Calculated properties

[r2SCAN+rVV10] alpha-AgSbS2 in C2/c, (101) surface: surface energy = 0.41 J m⁻²
[AFQMC on cohesion (with the RPA's size correction)] ZnSn(BO3)2 in R-3, No. 148: E_coh (AFQMC) = 5.59 eV atom⁻¹, relative correlation contribution to the cohesive energy = 32.5 %
[diffusion Monte Carlo on cohesion (with LDA's fixed nodes, against r2SCAN)] Ba3As2O6 in P-1: diffusion Monte Carlo correction to the cohesive energy = -0.04 eV atom⁻¹
[r2SCAN+U] MgNiGe2O6 in C2/c, No. 15: calculated band-gap energy = 3.03 eV